Calculated properties

Within LAK + defect scattering theory, Cu on Al's site in CuAl (C2/m) (the 4i Al site whose nearest neighbor is Cu at 2.50 Å, cell with β = 125°) (remark: not checked against measurements) is found to have an orientationally averaged specific residual resistivity (dilute limit) of 3.26 μΩ cm per at.%.
Within LAK ΔSCF on r2SCAN geometries, an O atom (bonded to 1 Si at 1.65 Å and 3 W at 2.17 to 2.25 Å; 1.4 Å outside the electrode's outer plane) in a stack of amorphous SiO2 between W(110) electrodes with 1.8 more O per nm² (remark: atoms' shifts narrowly missed their lab check; one small model of the interface; the stack has a lower, rebuilt form; the shift's zero is unsure by a few tenths of an eV) is found to have an O 1s core-level shift with respect to the mean binding energy in a-SiO$_{2}$ 3–5.5 Å from the metal of -0.40 eV.
Within transition-state theory on optB88-vdW//r2SCAN+rVV10, the reaction Mo(C6H6)2 → C12H11Mo* + H* (by C-H scission) on amorphous WO$_{3}$ slab with a surface OH density of 4.1 per nm², modeling the native oxide on tungsten (surface cell area 1.46 nm², p = 10 Pa) (remark: r2SCAN+rVV10 missed its lab check on sticking probabilities; a higher saddle may lie on the way; a lower path may exist; a structure isn't fully relaxed; an electron probably moves on adsorption; may be too low, as electrons probably enter the slab's coarsely sampled conduction band; one patch of a glass that a learned potential made; the adsorbed molecule is an ion; the path was followed in a higher electronic state; the product can fall back, so it assumes a further step that takes 1 s; with estimated vibrations) is found to have a lg(r$_{net}$ / s⁻¹) per site, competing pathways excluded, T = 150 °C of -14.5, a lg(r$_{net}$ / s⁻¹) per site, competing pathways excluded, T = 250 °C of -11.9, a lg(r$_{net}$ / s⁻¹) per site, competing pathways excluded, T = 350 °C of -11.1 and a lg(r$_{net}$ / s⁻¹) per site, competing pathways excluded, T = 450 °C of -11.3.
Ti2PbC (P63/mmc) was studied in r2SCAN (remark: not checked against measurements), where its areal ballistic conductance for transport normal to the (0001) plane equals 0.284 ×10¹⁵ S/m², its areal ballistic conductance for transport normal to the (10-10) plane equals 0.694 ×10¹⁵ S/m², its areal ballistic conductance for transport normal to the (11-20) plane equals 0.690 ×10¹⁵ S/m², its areal ballistic conductance for transport normal to the (10-11) plane equals 0.688 ×10¹⁵ S/m² and its ballistic conductance per area, mean over all planes equals 0.592 ×10¹⁵ S/m².
Iridium at the carbon position in 4H-SiC (P6$_{3}$mc) (4H, C(k) site, q = +1, defect concentration 1×10²⁰ cm⁻³, free-carrier scattering neglected, directionally averaged) was studied in PBEsol (partly with r2SCAN force constants) + T-matrix and Boltzmann transport (remark: the same calculation in r2SCAN missed its lab check on dopants that give free carriers; the defect's scattering is probably a little low; from a small supercell, whose images affect the defect strongly), where its lattice thermal conductivity κ$_{L}$ at 300 K including only the force-constant perturbation of the defect equals 220 W/(m·K).
the aqueous cleavage of the Si-O bond of SiF3-OSi(OH)3 (a cluster model of SiO2) by NH3 (3 further explicit waters, etchant at 1 mol/L, associative path) was studied in LC-ωPBE-D3(BJ)/SMD//B3LYP-D4 (remark: this method missed its lab check; in ωB97M-V/SMD it lies below a neighboring minimum, so is no barrier from that side), where its Gibbs free energy of TS3 (2 H transfers) relative to the separated reactants at 25 °C equals 4.9 kJ mol⁻¹ and its Gibbs free energy of the fourth transition state (H transfer) relative to the separated reactants at 25 °C equals 1.6 kJ mol⁻¹.
Within rev-vdW-DF2, the reaction cyclo[CH(SiI)CHCHCHCH]* → (Cp)* + SiI* on Si-terminated Mo$_{3}$Si(110) (remark: not checked against measurements) is found to have a reaction energy with each species adsorbed separately of 0.10 eV.
Substitutional In (Cu site) at the 1/2⟨110⟩ dislocation of edge character in Cu (Fm-3m) (b = 1/2⟨110⟩, line direction ⟨112⟩, slip plane (111), defect spacing of 8.7 Å along the line) was studied in PBEsol, where its d$_{NN}$(In) at the dislocation core equals 2.56 Å, its Loewdin partial charge of the indium atom at the dislocation core equals -1.44 e, its core-centre distance of the minimum-energy site equals 4.3 Å and its excess Voronoi cell volume at its preferred segregation site in the solute-free core equals 5.9 %.
Within r2SCAN-D4//ωB97X-D3(BJ), dissociative electron attachment to gas-phase BHBr yielding Br⁻ and BH (remark: not checked against measurements) is found to have a thermochemical threshold E$_{th}$(0 K) of 0.89 eV.
A Zn atom (neighbours O at 1.95, 1.98 and 2.08 Å; H at 1.75 Å; nearest metal Zn at 2.80 Å; 1.75 Å from the defect) at interstitial H (charge -1; as H on metal; nearest metals Zn at 1.7 Å, Zn at 1.8 Å, Zn at 2.7 Å, Zn at 3.1 Å and Zn at 3.2 Å) in a-InGaZnO (In:Ga:Zn = 5:1:6) was studied in LAK on r2SCAN geometries (remark: such values missed their lab check; a learned potential made the glass; usually not the lowest form at this charge), where its ⁶⁷Zn C_Q equals 29.3 MHz and its quadrupole asymmetry parameter η equals 0.39.
Within rev-vdW-DF2, a bilayer of α-In2Se3 (fourfold side down) on α-In2Se3 (fourfold side up) in AcBbA BcCaB stacking (under a vertical pressure of 8 GPa, sites lettered from the bottom, anions in capitals) (remark: not checked against measurements; a layer's own planes slip at some shifts, so it may keep its form only by symmetry; the stacking is a saddle in r2SCAN+rVV10 once the layers' own planes may shear) is found to have a Δφ (electrostatic potential in vacuum, above minus below) of -9.6 mV, a rigid-layer shear mode frequency of 28.6 cm^-1, an interlayer breathing frequency ω$_{LB}$ in the rigid-layer model of 47.6 cm^-1 and an average electrostatic potential at the top-layer atoms relative to the bottom-layer atoms of -1.4 mV.
Within HSE06, Sb on Ba's site in tetragonal BaTiO3 (P4mm) (remark: the perfect host is probably unstable at 0 K; the host's gap is unsure) is found to have an ε(+3/+1) − E$_{v}$ of 0.62 eV and an E$_{c}$ − ε(+3/+1) of 2.74 eV.
Within ωB97X-D3(BJ), gaseous GeF2(OH)⁻ (singlet, anion of: difluoro(hydroxo)germanium) is found to have a net Hirshfeld charge on the Ge atom of 0.07 e, a partial charge per F atom (Hirshfeld) of -0.37 e and a Hirshfeld charge of the hydroxo ligand of -0.32 e.
Within TASK, a Zn vacancy with added H near the interface of amorphous Al2O3 on amorphous InGaZn4O7 (2.4 Å into the amorphous InGaZn4O7 from interface 1) (remark: one site in one model; shallow levels aren't counted) is found to have an only stable charge state within the gap of amorphous InGaZn$_{4}$O$_{7}$ of -1 e.
Within RPBE, Ta at the [1-210](20-21) STGB in hcp Ru (tilt axis [1-210], boundary plane (20-21)) (one segregated atom for every 0.72 nm² of boundary) (remark: only its sign in r2SCAN was checked against measurements) is found to have a free-surface minus interface segregation energy per solute atom (Rice-Wang, negative = embrittling), with the solute at its as-cleaved surface site of 0.26 eV.
the gas-phase reaction Al(iBu)3 + H2O → Al(iBu)2(OH) + isobutane was studied in CCSD(T)//PBE0-D3(BJ) (remark: not checked against measurements; the reactants first form a complex; the barrier from the reactants' complex may be much higher), where its apparent enthalpy barrier of the single step at 298 K, relative to infinitely separated reactants equals -7.5 kJ mol⁻¹.
Antimony at the sulfur position in hawleyite (CdS) (growth conditions chosen to minimise the dopant's formation energy, chemical potentials of -0.21 eV (Sb) and -1.61 eV (S) referenced to the elements) was studied in r2SCAN with HSE06 band edges (remark: not checked against measurements), where its energy of formation for net charge +2 with the electron chemical potential at the VBM equals 0.45 eV, its energy of formation for net charge +1 with the electron chemical potential at the VBM equals 0.74 eV and its energy of formation for net charge -1 with the electron chemical potential at the VBM equals 2.85 eV.
Within r2SCAN, F on O's site in amorphous In-Ga-Zn oxide (In:Ga:Zn = 2:2:1) (charge -1, as a fluoride ion, with two electrons trapped near it, with F bonded to In at 2.18 Å, In at 2.27 Å, In at 2.37 Å, Zn at 2.48 Å) (remark: a learned potential made the glass; in a larger cell the conduction band may take its electrons) is found to have a highest local vibrational mode frequency of the defect (harmonic, frozen host) of 392 cm^-1 and a QTAIM charge of that F atom of -0.81 e.
Within optB88-vdW//rev-vdW-DF2, NH* on Al-terminated θ-CuAl$_{2}$(001) (cell cross-section 1.46 nm^2) (remark: not checked against measurements; lies above a mixture of thinner and denser layers in rev-vdW-DF2) is found to have a mean reaction energy per adsorbate for forming the adlayer from NH$_{3}$(g) and H$_{2}$(g), at 6.2 nm⁻² of -1.52 eV and a mean reaction energy per adsorbate for forming the adlayer from NH$_{3}$(g) and H$_{2}$(g), at 8.2 nm⁻² of -1.31 eV.
One Ne atom in Al$_{2}$O$_{3}$ glass was studied in rev-vdW-DF2 on r2SCAN+rVV10 geometries (remark: not checked against measurements; a learned potential made the glass), where its solution energy at the most stable site (relative to the free gas, negative if bound, median of 5 cells) equals 0.33 eV.
Within r2SCAN on HSE06 geometries, the complex formed by the oxygen self-interstitial and germanium at the silicon position in α-quartz SiO$_{2}$ (charge +1, spin 1/2, about C1 symmetry, nucleus: O with 1 O at 1.31 Å and 1 Si at 1.76 Å, part of the defect, 1.31 Å from the atom with the most spin) is found to have a ¹⁷O quadrupole coupling constant of -13.5 MHz and a Voronoi atomic spin population ρ of 0.435 electrons.
Within RPBE//r2SCAN+rVV10, H2O adsorbed on a full inhibitor layer of (dimethylamino)trimethylsilane (bound by SiMe3(NMe2) → SiC5H14N* + ½ H2; 1.8 per nm²) on bare Pt(111) (1.67 nm² cell) (remark: r2SCAN+rVV10 missed its lab check on layers' densities and losses) is found to have an energy of molecular adsorption, with negative values meaning bound of 0.21 eV.
an isolated slab with 5 metal-atom layers built from bulk non-polar Pbcn ZrO$_{2}$ in the (011) orientation (indices based on a 5.0 × 5.6 × 5.2 Å unit cell, bare surfaces) was studied in HSE06 on r2SCAN+rVV10 geometries (remark: not checked against measurements; the Pbcn crystal isn't quite a minimum; it may have no barrier to the lower form; only metastable; the k-mesh can miss a band edge), where its depth of the bulk conduction band minimum below the mean vacuum level of the two faces equals 1.12 eV.
the gas-phase reaction Si(OMe)3(OiPr) → Si(OMe)3 + OiPr was studied in a collision-limit estimate on PBE0-D3(BJ) (remark: not checked against measurements), where its log10 of an upper bound on the high-pressure rate constant in s⁻¹ at 200 °C equals -34.8, its log10 of an upper bound on the high-pressure rate constant in s⁻¹ at 300 °C equals -25.2 and its log10 of an upper bound on the high-pressure rate constant in s⁻¹ at 400 °C equals -18.5.
The reaction N-H* + MgCp2 → N-Mg(C5H5)* + CpH (first ligand exchange) on AlN(10-10), with one NH2 on each top Al and one H on each top N (0.93 nm² cell) was studied in transition-state theory on ωB97M-V//r2SCAN+rVV10 (remark: r2SCAN+rVV10 missed its lab check on barriers; a higher saddle may lie on the way; the products lie above the transition state), where its log k (base 10, s⁻¹) referenced to the adsorbed state, T = 100 °C equals -1.1, its log k (base 10, s⁻¹) referenced to the adsorbed state, T = 200 °C equals 1.9, its log k (base 10, s⁻¹) referenced to the adsorbed state, T = 300 °C equals 3.8 and its log k (base 10, s⁻¹) referenced to the adsorbed state, T = 400 °C equals 5.2.
Within r2SCAN, an O atom (bonded to 2 Ga and 1 Zn; 3.03 Å from the defect) at an O vacancy holding one H (charge -1; as H on metal; the missing O was bonded to 1 In, 1 Ga and 1 Zn; nearest metals In at 1.6 Å, Ga at 1.7 Å, Zn at 2.5 Å, Zn at 2.7 Å and Ga at 3.7 Å) in InGaZnO$_{4}$ in the amorphous phase (remark: not checked against measurements; a learned potential made the glass; metals trap two of the electrons, and in HSE06 such forms are almost never as stable as charge +1; without the cell's charged background, about 0.2 eV higher per unit of positive charge; with the core hole its sign may differ) is found to have an O 1s binding energy shift in the initial-state approximation, relative to the O mean in the pristine film of -0.09 eV and an initial-state oxygen 1s core-electron binding energy minus that of the same atom without the defect of -0.08 eV.
Within RPBE//rev-vdW-DF2, scission of surface-bound SiH$_{3}$N(CH$_{3}$)$_{2}$ into surface-bound N(CH$_{3}$)$_{2}$ and SiH$_{3}$ on the Co/Si termination of CoSi(100) (remark: not checked against measurements) is found to have a reaction energy with each species adsorbed separately of -0.05 eV.
Within transition-state theory with Eckart tunneling on PW6B95-D3(BJ)//ωB97X-D3(BJ), the exchange reaction WCl$_{6}$(g) + AlH(CH$_{3}$)$_{2}$(g) → WHCl$_{5}$(g) + Al(CH$_{3}$)$_{2}$Cl(g) (remark: not checked against measurements) is found to have a common logarithm of the high-pressure limiting rate coefficient in cm³ molecule⁻¹ s⁻¹ at 100 °C of -15.7, a common logarithm of the high-pressure limiting rate coefficient in cm³ molecule⁻¹ s⁻¹ at 200 °C of -15.3, a common logarithm of the high-pressure limiting rate coefficient in cm³ molecule⁻¹ s⁻¹ at 300 °C of -15.0 and a common logarithm of the high-pressure limiting rate coefficient in cm³ molecule⁻¹ s⁻¹ at 400 °C of -14.7.
Within PBEsol, polar orthorhombic (Pca21) ZrO2 with Ge on 6.25% of the cation sites, with the dopants filling adjacent cation planes in turn, normal to the polar phase's b axis (stress-free, Zr30Ge2O64 cell) (remark: not checked against measurements) is found to have a calculated energy gap (counting any defect levels) of 3.86 eV.
gaseous SnMe(OMe) (name: methoxo(methyl)tin) was studied in ωB97M-V//ωB97X-D3(BJ), where its Sn 5p character of the orbital vacated on vertical ionization equals 33 %, its C 2p character of the orbital vacated on vertical ionization equals 23 %, its Sn 5s character of the orbital vacated on vertical ionization equals 21 %, its O 2p character of the orbital vacated on vertical ionization equals 13 % and its r$_{rms}$ (ionized orbital, vertical ionization) equals 1.9 Å.
t-phase Hf$_{0.5}$Zr$_{0.5}$O$_{2}$ (P42/nmc) with 6.25% Y (cation-site basis) and 1.56% compensating O vacancies (O-site basis) (on a (111) polar-phase template at -2% epitaxial strain, in its own energetically favored orientation, one Hf$_{15}$Zr$_{15}$Y$_{2}$O$_{63}$ quasirandom configuration) was studied in r2SCAN+rVV10 (remark: the tetragonal cell is distorted, and is tetragonal only on average), where its density equals 8.111 g/cm³ and its effective frequency of the polar lattice vibrations equals 242 cm^-1.
Within LAK on r2SCAN geometries, a Ga atom (bonded to 5 O; 3.81 Å from the defect) at interstitial H (charge +1; as a hydroxyl; nearest metals Ga at 2.5 Å, Ga at 2.5 Å, Zn at 2.5 Å, Zn at 2.5 Å and Ga at 2.6 Å) in amorphous Ga-Zn-O with Ga:Zn = 5:1 (remark: such values missed their lab check; a learned potential made the glass; includes a lasting rearrangement of the glass; the sign means little, as η is near 1) is found to have a ⁷¹Ga quadrupole coupling C_Q (eQV_zz/h) of -9.3 MHz.